Calculated properties

Within r2SCAN+rVV10, Cs2NaBiBr6 (Fm-3m) is found to have a volume of 36.4 Å³ per atom.
Heusler Ni2MnSb (Fm-3m) was studied in DFT-PBEsol, where its mass density equals 9.20 g/cm^3 and its DOS(EF) equals 0.54 per eV per atom.
monoclinic ordered CsIn0.5Ga0.5H2 (P2_1/m) was studied in DFT-HSE06, where its theoretical direct band gap equals 1.10 eV.
Within DFT-r2SCAN, cubic Co2TiSi (Fm-3m) (non-spin-polarized) is found to have a volume of 11.4 Å³ per atom.